Simulation summary

HISS run on monoclinic zirconium dioxide (P21/c, no. 14), Au substituting for Zr, total magnetic moment 1 μB for q = -2 and 0 μB for q = -3, metastable configuration at q = -2 (remark: it has rearranged away from the named sites; the host also self-traps holes; such values missed their lab check) finished: vertical optical emission energy, defect to valence band, charge -3 before capture = 1.80 eV, vertical photoionisation energy for hole release from charge state -2 = 5.44 eV
PBE0-D3(BJ)//ωB97X-D3(BJ) run on bimolecular gas-phase abstraction step NH2 + Hf(CH3O)4 → NH3 + Hf(CH3O)3(HCHO) (remark: the same calculation in ωB97M-V missed its lab check on activation energies) finished: ΔH‡ (298 K, doublet path, vs. separated reactants) = -31.4 kJ mol⁻¹
harmonic transition-state theory on optB88-vdW//rev-vdW-DF2 run on Ni(tmeda)Cl2* + Al(CH3)3* → Ni(tmeda)Cl* + Al(CH3)3Cl* on NiAl(100) (Al-terminated), tmeda: tetramethylethylenediamine (remark: the same calculation in rev-vdW-DF2 missed its lab check on barriers; the barrier may be far too high, as the path may not begin at the reactant's lowest pose; only an estimate, as no saddle converged) finished: log10 of the forward rate constant in s⁻¹ at 200 °C, per site at unit coverages = 10.2, log10 of the forward rate constant in s⁻¹ at 300 °C, per site at unit coverages = 10.7, log10 of the forward rate constant in s⁻¹ at 400 °C, per site at unit coverages = 11.1
r2SCAN-D4//ωB97X-D3(BJ) run on gas-phase dissociative ionization e⁻ + ZnMe(NMe2) → ZnMe + NMe2⁺ (rearranged) + 2 e⁻ (remark: not checked against measurements) finished: minimum energy thermochemically required for the reaction at 0 K = 8.74 eV